crystal & symmetry & case & functional & remark & result \\
\hline
gaseous InF3(NHMe2) & - & name: (dimethylamine)trifluoroindium & binary-encounter-Bethe (BEB) theory on G0W0 levels//ωB97X-D3(BJ) & not checked against measurements & total electron-impact ionization cross section at 15 eV 0.616 Å²; total electron-impact ionization cross section at 20 eV 3.34 Å²; total electron-impact ionization cross section at 30 eV 8.08 Å²; total electron-impact ionization cross section at 50 eV 13.1 Å²; total electron-impact ionization cross section at 70 eV 14.9 Å²; total electron-impact ionization cross section at 100 eV 15.4 Å² \\
2×1-reconstructed clean Si(001) surface at −3.0% biaxial in-plane strain & - & reaction In (second layer) + Si (top layer) → In (top layer) + Si (second layer) (direct exchange between the top two layers; the two bonded atoms swap places directly, with no adatom or vacancy to help), cell cross-section 2.22 nm² parallel to the surface & RPBE//r2SCAN+rVV10 & not checked against measurements; the surface rearranged as it relaxed & reaction energy -0.89 eV \\
a-In-Zn-O (cation ratio In:Zn = 1:3) & - & Zn atom (with a share of the trapped electrons; neighbours O at 1.96, 2.06 and 2.08 Å; nearest metal Zn at 2.62 Å; 1.84 Å from the defect) at an O vacancy holding one H (charge -1; as H on metal; the missing O was bonded to 1 In and 3 Zn; nearest metals In at 1.5 Å, Zn at 1.8 Å, Zn at 1.9 Å, Zn at 2.2 Å and In at 3.3 Å) & r2SCAN & such values missed their lab check; a learned potential made the glass; it may ionize in a larger cell; metals trap two of the electrons, and in HSE06 such forms are almost never as stable as charge +1 & quadrupole coupling C_Q of ⁶⁷Zn 13.8 MHz; field-gradient asymmetry η 0.66 \\
uncovered (110) surface of TiO2 with the rutile structure & - & ordered monolayer of the phosphonic acid C2H7O3P (R-PO(OH)2 → RPO3H* + H*, R = ethyl, H* on a surface anion) & rev-vdW-DF2 & not checked against measurements; sensitive to the slab's thickness; a small difference, which magnifies errors; at one density or more, protons moved, so the layer isn't quite the equation's product & reaction energy per added molecule (on going from 2.61 to 3.49 per nm², negative if favourable) -1.8 eV \\
amorphous Ga-Zn oxide (Ga:Zn = 1:5) & - & Zn atom (bonded to 4 O; 3.14 Å from the defect) at an O vacancy with one H 2.3 Å away (charge -1; as H on metal; the missing O was bonded to 1 Ga and 3 Zn; the metals nearest to the vacant site are Zn at 1.3 Å, Ga at 1.5 Å, Zn at 2.0 Å, Zn at 2.4 Å and Zn at 3.5 Å) & r2SCAN & such values missed their lab check; a learned potential made the glass; metals trap two of the electrons, and in HSE06 such forms are almost never as stable as charge +1 & quadrupole coupling C_Q of ⁶⁷Zn 31.2 MHz; field-gradient asymmetry η 0.61 \\
diamond-cubic germanium & Fd-3m, #227 & vanadium interstitial defect, at the measured lattice, charge +1, spin 2, about Td symmetry, nucleus: Ge with 4 Ge at 2.45 to 2.51 Å and 1 V at 2.85 Å, 2.85 Å from the atom with the most spin, mean of 6 alike & PBEsol on HSE06 geometries & not a gapped ground state in this method; the isotropic part lacks core polarization & isotropic ⁷³Ge hyperfine coupling a -1.78 MHz; axial ⁷³Ge hyperfine coupling b (A∥ = a + 2b) -0.93 MHz \\
surface-hydroxylated (0001) α-Al2O3 (areal density of bridging OH = 15.3 nm⁻²) & - & surface O atom (bonded to 2 Al, and to Al of the adsorbate; level with the adsorbate-free surface's top heavy atom) beside the adsorbed product of the step O-H* + AlMe2(OiPr) → O-AlMe(OiPr)* + CH4, adsorbate coverage of 0.73 per nm² & HSE06 ΔSCF on r2SCAN+rVV10 geometries & its lab check passed, but had no case like this; the product may have lower forms & core-level O 1s binding energy (from the vacuum level of the adsorbate-free surface, calibrated to one measured line) 533.82 eV; core-level O 1s binding-energy shift (relative to the substrate's own line) -0.33 eV \\
the reaction Ir(MeCp)(cod)* → Ir(cyclo[C(CH2)CHCHCHCH])(cod)* + H* on Ir(111) precovered with 5.6 NH per nm² & - & 1.61 nm² cell, cod: 1,5-cyclooctadiene & harmonic transition-state theory on RPBE//rev-vdW-DF2 & the layer has a lower arrangement that the search missed; the barrier may be too high, as the path starts above the reactants' lowest state; the search may have missed a lower arrangement of the layer; any barrier to entering the layer is left out; may be too fast, as any rise to the separated fragments isn't counted & log10 of the reaction probability per collision from the gas (300 °C, if the layer doesn't block it) -20.2 \\
one additional N atom incorporated in an amorphous Ta50Si20N30 matrix & - & averaged over structural models, excluding tunneling & RPBE + harmonic transition-state theory on rescaled r2SCAN geometries and vibrations & not checked against measurements; the glass itself settled at a site, which makes this unsure; exchange with the host's own atoms wasn't searched, and may be easier; for H in metallic glasses such barriers are mostly above the measured ones; a learned potential made the glass; may be off by several orders of magnitude & log10 of the diffusivity in m²/s (25 °C) -41.4; log10 of the diffusivity in m²/s (100 °C) -34.4; log10 of the diffusivity in m²/s (400 °C) -21.9 \\
amorphous In-Ga-Zn oxide (In:Ga:Zn = 1:4:1) & - & Ga atom (bonded to 5 O; to 6 O without the defect; 3.79 Å from the defect) at an O vacancy holding one H (charge +1; as H on metal; the missing O was bonded to 1 In, 1 Ga and 1 Zn; nearest metals Ga at 1.9 Å, In at 2.2 Å, Zn at 2.2 Å, Ga at 3.4 Å and Ga at 3.6 Å) & LAK on r2SCAN geometries & such values missed their lab check; a learned potential made the glass & quadrupole coupling C_Q of ⁷¹Ga -20.9 MHz \\
zincblende gallium monophosphide & - & nearest-neighbor V_P–Te_P pair, minimum-energy configuration at every charge state & r2SCAN & not checked against measurements & relaxation volume (charge 0) -4.3 Å³; slope of the formation energy with tensile biaxial strain in the (001) plane (charge 0, minimum over orientations) -62 meV/%; slope of the formation energy with tensile biaxial strain in the (001) plane (charge 0, maximum over orientations) 205 meV/%; slope of the formation energy with tensile strain under uniaxial stress along [110] (charge 0, minimum over orientations) -50 meV/%; slope of the formation energy with tensile strain under uniaxial stress along [110] (charge 0, maximum over orientations) 113 meV/% \\
lone Re atom on free-standing graphene with a N–O alternately co-doped double vacancy (4 rim atoms substituted) & - & - & r2SCAN+rVV10 & not checked against measurements; the atom falls into the opening, which then holds it; leaving the opening costs more & barrier to pass through the sheet from where it lands 0.00 eV \\
h-boron nitride & P63/mmc, #194 & nearest-neighbor Mg_B–Mg_B pair, at the measured lattice, charge -2, atom: Mg with 4 N at 1.92 to 2.15 Å, part of the defect & PBEsol ΔSCF on r2SCAN geometries & such values missed their lab check, which had only other elements; the frozen core may make Mg's shifts 10 to 20% too large & core-level Mg 2p binding-energy shift (relative to Mg on B's site at charge -1) 0.19 eV \\
clean (-111) face of ZrO2 in the monoclinic phase & - & I atom (bonded to 2 Zr of the surface) of reacted TiI4 (split into I3Ti (on O and Zr) and I (on Zr)), adsorbate coverage of 0.75 per nm² & HSE06 ΔSCF on r2SCAN+rVV10 geometries & not checked against measurements; other products may be lower & core-level I 3d5/2 binding-energy shift (relative to I bonded to Ti in gaseous titanium tetraiodide) -2.28 eV \\
CH3CH2CH2C* → CH3CH2CHC* + H* on the Al-terminated Ni2Al3(10-11) surface & - & - & harmonic transition-state theory on RPBE//rev-vdW-DF2 & - & log10 of the forward rate constant in s⁻¹ (200 °C) 1.8; log10 of the forward rate constant in s⁻¹ (300 °C) 3.8; log10 of the forward rate constant in s⁻¹ (400 °C) 5.2; log10 of the backward rate constant in s⁻¹ (300 °C, per site at unit coverages) 5.9 \\
a-In-Ga-O (cation ratio In:Ga = 1:2) & - & In atom (bonded to 6 O; 3.98 Å from the defect) at interstitial H (charge +1; as a hydroxyl; nearest metals Ga at 2.5 Å, In at 2.6 Å, Ga at 2.7 Å, Ga at 2.8 Å and In at 3.2 Å) & r2SCAN & not checked against measurements; a learned potential made the glass; without the cell's charged background, about 0.2 eV higher per unit of positive charge; with the core hole its sign may differ & initial-state In 1s binding-energy shift (relative to its element's mean in the defect-free film) 0.49 eV; initial-state In 1s binding-energy shift (relative to the same atom without the defect) 0.13 eV \\